DFT results

Crystal  Symmetry  Case  Theory  Remark  Result  lab value
Mg3ZnS4  Cmmm  at 6 GPa  AM05  doubtful: it includes the strain energy of another functional's geometry  enthalpy relative to the R$\bar{3}$m phase 3.62 meV per atom  -
Pb$_2$Sc$_2$Se$_5$  #156  P3m1 ordering, 29% unlike pairs  GGA-PBE  doubtful: it includes the strain energy of another functional's geometry  ΔE relative to the P$\bar{3}$m1 ordered structure (29% unlike pairs) 70.72 meV per atom  -
LaHg$_2$  #191  -2% (0001) biaxial strain  r2SCAN meta-GGA  without LO-TO splitting  top zone-centre optical mode 127 cm⁻¹  -
rutile germanium dioxide  -  under an applied pressure of 5 GPa  GGA-PBEsol  -  volume strain ε$_V$ -2.074 %  -
ordered W$_{0.75}$Mo$_{0.25}$O$_3$  #8  [100] axis strained uniaxially by +2.4%  HSE06@PBE  -  calculated E$_{gap}$ 3.18 eV  -
Cr3MoO12  P4mm  -  r2SCAN meta-GGA  -  density 3.342 g/cm^3; a 4.940 Å; mean bond length between the Cr site and its 5 nearest neighbours 1.738 Å  -
platinum diphosphide  #164  -  r²SCAN+D3(BJ)  -  density 9.785 g/cm^3; average distance from each atom to its closest neighbor 2.425 Å; a 3.337 Å; c lattice constant 4.524 Å; mean bond length between the P site and its 3 nearest neighbours 2.404 Å  PtP2 (pyrite, Pa-3): density 9.25 g/cm³
TiVO4  Pmn21  -  DFT-LDA  -  N(E) within ~0.4 eV of E$_F$ 0.380 states/eV per atom; spin polarisation of the electronic states near the Fermi level 70.21 %; largest local magnetic moment (spin contribution) 0.740 Bohr magnetons  -